At the WC level, cubic PbSiO3 [Pm-3m] ((111)-plane biaxial strain: -1.6%) shows a harmonic mean of the directional hole effective masses of 0.468 m_e.